Computed values

| Crystal | Space group | System | Method | Remark | Result |
|---|---|---|---|---|---|
| 4H-silicon carbide | - | iridium-on-silicon substitution, on the hexagonal site of Si, net spin 0 μB at charge +1 and 1 μB at charge 0 | DD-r²SCAN | such values missed their lab check | reorganisation energy λ for q = +1, starting at the q = 0 equilibrium geometry 0.31 eV; Huang–Rhys factor in charge state +1, starting from the geometry of charge state 0 3.9; effective phonon frequency ħΩ for charge state +1 in the +1/0 configuration coordinate diagram 70 meV; reorganisation energy λ for q = 0, starting at the q = +1 equilibrium geometry 0.31 eV; Huang–Rhys factor in charge state 0, starting from the geometry of charge state +1 3.9; effective phonon frequency ħΩ for charge state 0 in the +1/0 configuration coordinate diagram 71 meV |
| alpha-quartz silica | - | arsenic-on-silicon substitution, net spin 1 μB at charge 0 and 0 μB at charge -1 | HISS | one charge is never the lowest (negative U); such values missed their lab check | reorganisation energy λ for q = 0, starting at the q = -1 equilibrium geometry 1.70 eV; Huang–Rhys factor in charge state 0, starting from the geometry of charge state -1 44; effective phonon frequency ħΩ for charge state 0 in the 0/-1 configuration coordinate diagram 33 meV; reorganisation energy λ for q = -1, starting at the q = 0 equilibrium geometry 2.00 eV; Huang–Rhys factor in charge state -1, starting from the geometry of charge state 0 47; effective phonon frequency ħΩ for charge state -1 in the 0/-1 configuration coordinate diagram 37 meV |
| hafnium oxide | Pca21, No. 29 | oxygen vacancy, on the O site with 4 Hf neighbours at a mean 2.18 Å, net spin 0 μB at charge 0 and 1 μB at charge -1 | r2SCAN | from an extrapolated curve; such values missed their lab check | reorganisation energy λ for q = -1, starting at the q = 0 equilibrium geometry 0.69 eV; Huang–Rhys factor in charge state -1, starting from the geometry of charge state 0 20 |
| monoclinic zirconia | P21/c, No. 14 | osmium-on-zirconium substitution, net spin 1 μB at charge -3 and 0 μB at charge -4, in a metastable form at charge -4 | HSE06 | one charge is never the lowest (negative U); it has rearranged away from the named sites; such values missed their lab check | reorganisation energy λ for q = -3, starting at the q = -4 equilibrium geometry 0.80 eV; Huang–Rhys factor in charge state -3, starting from the geometry of charge state -4 17; effective phonon frequency ħΩ for charge state -3 in the -3/-4 configuration coordinate diagram 37 meV; reorganisation energy λ for q = -4, starting at the q = -3 equilibrium geometry 0.72 eV; Huang–Rhys factor in charge state -4, starting from the geometry of charge state -3 16; effective phonon frequency ħΩ for charge state -4 in the -3/-4 configuration coordinate diagram 36 meV |